low-density amorphous InGaZnO₄ (4.75 g/cm³), O atom (neighbours Ga at 1.84 Å (which has 4 O), Zn at 1.88 Å (3 O), Ga at 1.98 Å (3 O); 3.1 Å from the defect) at an O vacancy (charge 0; the missing O was bonded to 1 Ga and 2 Zn; nearest metals Ga at 1.5 Å, Zn at 1.7 Å, Zn at 2.8 Å, In at 3.1 Å and Ga at 3.6 Å) by HSE06 ΔSCF on r2SCAN geometries (remark: not checked against measurements; a learned potential made the glass) -> core-level O 1s binding-energy shift (relative to its element's mean in the defect-free film) 0.67 eV
α-quartz silicon dioxide, substitutional Sb on the Si site, charge -1, atom: O with 1 Si at 1.58 Å and 1 Sb at 2.08 Å, 2.1 Å from the defect by PBEsol ΔSCF on r2SCAN geometries (remark: such values missed their lab check) -> core-level O 1s binding-energy shift (relative to the perfect crystal) -3.06 eV